Calculated properties

* β-Ga2O3 in C2/m, Fe on Ga's site next to Zn on Ga's site, in its lowest form at each charge: DD-r2SCAN (remark: the spin is unsure; not checked against measurements) (+/0) donor level above the valence band 0.95 eV, pressure coefficient of ε(+1/0) − EV 15 meV/GPa, pressure coefficient of the energy separation from the (+1/0) level up to the CBM 30 meV/GPa
* one Ca atom on free-standing monolayer 1H-WS2 with a vacancy of one W and all its six S neighbours: r2SCAN+rVV10 (remark: this method missed its lab check; the empty opening is metastable) −ΔE_ads at the most stable site, relative to the free atom 5.70 eV, transition-state energy relative to the isolated atom, for passage through the sheet -5.02 eV, formation energy at the most stable site, referenced to bulk Ca -3.46 eV, energy change on moving one Ca atom from the bulk to the transition state for crossing the sheet -2.79 eV, ΔE_min (ref. adatom on pristine sheet) -4.48 eV, saddle-point energy for permeation through the sheet, relative to an adatom on the pristine sheet -3.81 eV
* purple plague in Fm-3m, Hf diffusion via vacancies, Al-site substitutional–vacancy pair, vacancy also on the Al site: PBEsol on r2SCAN geometries (remark: not checked against measurements; activation energies built on it missed their lab check) migration barrier in all three dimensions 0.92 eV, peak energy of the highest impurity–vacancy exchange step, measured from the most strongly bound impurity–vacancy pair 0.69 eV
* Mg on Ga's site with added H near the interface of Si3N4 on the polar faces of GaN, 3.2 Å deep in GaN, interface 1, Ga-face (0001) GaN/Si3N4: HISS (remark: one site in one model; shallow levels aren't counted; its depth differs with its charge) thermodynamically stable charge state for all Fermi levels in the GaN gap 0.00 e